The reaction O-[C3H9Si]* + AlMe3 → O-AlMe2* + [C3H9Si]Me (AlMe3 = trimethylaluminium) at a full inhibitor layer of (dimethylamino)trimethylsilane (bound by SiMe3(NMe2) + H* → SiC3H9* + C2H7N; 2.7 per nm²), less one molecule per cell, on non-crystalline Al₂O₃ with 7.2 surface OH groups per square nanometer (1.11 nm² supercell) was studied in optB88-vdW//r2SCAN+rVV10 (remark: not checked against measurements; one patch of a glass that a learned potential made; the slab has a lower form), where its reaction energy before product desorption, relative to the separated reactants equals -1.13 eV and its E(separated products) − E(separated reactants) equals -0.30 eV. H₂* → 2 H* on O-precovered Ru(0001) (7.9 O/nm²) (surface cell area 1.02 nm²) was studied in rev-vdW-DF2 (remark: not checked against measurements), where its surface reaction energy ΔE, each adsorbate in its own cell equals -0.09 eV. Within optB88-vdW//r2SCAN+rVV10, the reaction O-H* + Mo(C6H6)2 → O-Mo(C6H6)(C6H6·H)* at a full inhibitor layer of acetic acid (bound by AcOH + OH* → C2H3O2* + H2O; 3.4 per nm²), less one molecule per cell, on amorphous SiO2 with 4.1 OH per nm² (1.45 nm² cell) (remark: not checked against measurements; a spectator ligand has slipped on or left its metal; a structure isn't fully relaxed; one patch of a glass that a learned potential made; the slab has a lower form) is found to have a reaction energy before product desorption, relative to the separated reactants of 0.01 eV. the surface reaction SiBrCl(ads) → SiBr(ads) + Cl(ads) on C49-TiSi₂(021) with Si termination (lattice parameters a < c < b) was studied in r2SCAN+rVV10//rev-vdW-DF2 (remark: not checked against measurements), where its surface reaction energy ΔE, each adsorbate in its own cell equals -0.75 eV. Within optB88-vdW//rev-vdW-DF2, the reaction CH2C* → CHC* + H* on Rh(111) precovered with 6.0 CO per nm² (1.01 nm² cell) (remark: not checked against measurements) is found to have a surface reaction energy ΔE, each adsorbate in its own cell of 0.68 eV. the reaction MoCp2Cl2* + BH2* → MoCp2Cl* + BH2Cl* on Mo(110) was studied in optB88-vdW//rev-vdW-DF2 (remark: this method puts whole depositions too far uphill), where its surface reaction energy ΔE, each adsorbate in its own cell equals -2.19 eV. Within rev-vdW-DF2 on r2SCAN+rVV10 geometries, the reaction Si-C + HF → Si-F + H-C of one molecule with one Si-C bond in organosilicate glass (SiCOH) with CH2 as a quarter of its bridges (modelled as Si32C16O48H32) (at one 1.85 Å bond picked for a low transition state, with the attacked Si bonded to 2 O and 2 C, and the leaving C to 2 H and 2 Si at angles of 107°, 108° and 120° to the bond) (remark: the same calculation in r2SCAN+rVV10 missed its lab check on reaction energies; the glass is a bond-switching model) is found to have a reaction energy relative to the gas-phase molecule and the pristine glass (negative = exothermic) of -1.45 eV. Within optB88-vdW//rev-vdW-DF2, SiH₂I_ads → SiHI_ads + H_ads on silicon-terminated tetragonal MoSi₂(112) (remark: not checked against measurements) is found to have a surface reaction energy ΔE, each adsorbate in its own cell of -0.30 eV. The reaction [C6H6N]* + TiCl4 → Cl* + [C6H6N]TiCl3 at a full inhibitor layer of aniline (bound by aniline + OH* → C6H6N* + H2O; 2.7 per nm²), less one molecule per cell, on amorphous TiO2 with 4.1 OH per nm² (1.46 nm² cell) was studied in optB88-vdW//r2SCAN+rVV10 (remark: not checked against measurements; one patch of a glass that a learned potential made), where its E(separated products) − E(separated reactants) equals 0.05 eV. The reaction Mo(PhEt)2 → Mo(PhEt)* + PhEt* (Mo(PhEt)2 = bis(ethylbenzene)molybdenum) on bare TiN(100) (1.16 nm² cell) was studied in r2SCAN+rVV10 (remark: not checked against measurements; a structure isn't fully relaxed), where its reaction energy before product desorption, relative to the separated reactants equals -2.25 eV. Within r2SCAN+rVV10, the reaction SiHCl(g) + H* → SiH2Cl* (insertion in a surface bond) at a surface Si atom that is rebonded to a step on H-covered Si(001)-2×1 with rebonded SB steps (4.73 nm² cell) (remark: not checked against measurements; other bonds change too; the product isn't quite the equation's) is found to have an energy of reaction, from isolated reactants to product of -0.90 eV. The reaction EtOH → C2H5O* + H* (by C-H scission; EtOH = ethanol) on bare W(110) (1.13 nm² cell) was studied in RPBE//r2SCAN+rVV10 (remark: not checked against measurements), where its ΔE_r for forming the adsorbed products from the non-interacting reactants, with the surface annealed equals -0.49 eV. the reaction Al(Me-amd)(C2H5)* → Al(C2H5)* + Me-amd* on Al-terminated RuAl(100) (Me-amd: N,N'-dimethylacetamidinate) was studied in r2SCAN+rVV10//rev-vdW-DF2 (remark: this method puts whole depositions too far uphill), where its surface reaction energy ΔE, each adsorbate in its own cell equals 0.31 eV. The reaction O-H* + HfCl4 → O-HfCl3* + HCl at a full inhibitor layer of pyrrole (bound by pyrrole + OH* → C4H4N* + H2O; 3.3 per nm²) on amorphous HfO2 with 6.7 OH per nm² (1.19 nm² cell) was studied in ωB97M-V//r2SCAN+rVV10 (remark: not checked against measurements; one patch of a glass that a learned potential made), where its E(separated products) − E(separated reactants) equals -0.50 eV. Within rev-vdW-DF2, the CH₃C(O)CHCCHCH* + O* → CH₃C(O)CHCCHC* + OH* step on the (111) surface of Ir (remark: not checked against measurements) is found to have a surface reaction energy ΔE, each adsorbate in its own cell of 0.30 eV. *OC(O)CFO → *OC(O)CO + *F over Cu(111) was studied in RPBE//rev-vdW-DF2 (remark: not checked against measurements), where its surface reaction energy ΔE, each adsorbate in its own cell equals 1.02 eV. Within optB88-vdW//rev-vdW-DF2, the splitting of surface-bound CCHCHCHCHC into 2 surface-bound CHCHC fragments on silicon-terminated Mo₃Si(110) (remark: not checked against measurements) is found to have a surface reaction energy ΔE, each adsorbate in its own cell of -0.69 eV. Within rev-vdW-DF2, the reaction Ni(acac)* → Ni(CH3C(O)CHC(CH2)O)* + H* on Ni/Si-terminated NiSi(111) (acac: acetylacetonate) (remark: this method puts whole depositions too far uphill) is found to have a surface reaction energy ΔE, each adsorbate in its own cell of -0.01 eV. Within RPBE//rev-vdW-DF2, SiCl₂CH₂CHCH₂_ad → SiClCH₂CHCH₂_ad + Cl_ad on δ-Ni₂Si (100) (Ni-terminated, axes b < a < c) (remark: not checked against measurements) is found to have a surface reaction energy ΔE, each adsorbate in its own cell of 0.11 eV.